substitutional F on the O site in amorphous In-Ga-O (In:Ga = 1:2) by r2SCAN (remark: a learned potential made the glass; not checked against measurements) → standard deviation over sites of the Fermi level, counted upwards from the conduction band minimum, at which the ion takes two electrons and parts into a neutral O vacancy and a distant ion (charge +1) 0.26 eV